Calculations on 8H-silicon carbide (space group No. 186) (-0.5% (0001) biaxial strain) with PET-OMat-S (machine-learned potential) yield a strain energy of 0.949 meV per atom and a half-trace of the in-plane stress tensor (compression negative) of -2.932 GPa.
With DFT (LDA), we obtain for K₂NaInI₄ (space group No. 10) ([010] axis strained uniaxially by -0.75%) a strain energy of 0.080 meV per atom and an applied uniaxial stress (σ > 0 for tension) of -0.104 GPa.
With DFT (PBEsol), we obtain for ordered In₀.₅Al₀.₅Sb (space group No. 115) (+1% (001) biaxial strain) a strain energy of 1.168 meV per atom and a half-trace of the in-plane stress tensor (compression negative) of 0.668 GPa.
With DFT (r2SCAN), we obtain for In₆WO₁₂ (space group No. 148) (-3% (0001) biaxial strain) a strain energy of 20.46 meV per atom and a half-trace of the in-plane stress tensor (compression negative) of -9.248 GPa.
With DFT (LDA), we obtain for 4H-ZnS (space group P63mc) (+2.4% biaxial strain in the (0001) plane) a strain energy of 10.64 meV per atom and a half-trace of the in-plane stress tensor (compression negative) of 3.635 GPa.
Calculations on Sr₂CaIn₃Bi₆ (space group No. 12) (shear strain of +4.5% between the [001] and [010] directions) with PET-OMat-S (machine-learned potential) yield a strain energy of 2.346 meV per atom and a shear stress component of 0.527 GPa.
Calculations on BiTeF (space group P3m1) (+1.6% uniaxial strain along [11-20], other dimensions held) with DFT (LDA) (remark: doubtful: it relaxed to a cell whose proportions differ from the given one's by over 8%) yield a strain energy of 1.879 meV per atom and an applied uniaxial stress (σ > 0 for tension) of 1.759 GPa.
Calculations on Fr₄Na₄Te₃Se (space group No. 107) ([110] axis strained uniaxially by +2%) with PET-MAD-S 1.6 (machine-learned potential) yield a strain energy of 0.832 meV per atom and an applied uniaxial stress (σ > 0 for tension) of 0.354 GPa.